{"compound": "near-interface Ge dangling bond backed by three Ge, GeO2 on Ge(110)", "system": "0.9 Å into the Ge from interface 1, total charge 0, reaction: Ge• + H2 → Ge-H + H", "method": "r2SCAN+rVV10", "remark": "one path at one site in one model; may include a change elsewhere in the stack; not checked against measurements", "reaction energy from separated reactants to separated products [eV]": 1.51}
{"compound": "Si•(O₂Si) dangling bond near the Si(111)/SiO2 boundary", "system": "1.4 Å into the amorphous SiO2 from interface 1, total charge 0, reaction: Si• + HF → Si-F + H", "method": "HISS", "remark": "one path at one site in one model; not checked against measurements", "reaction energy from separated reactants to separated products [eV]": -0.74}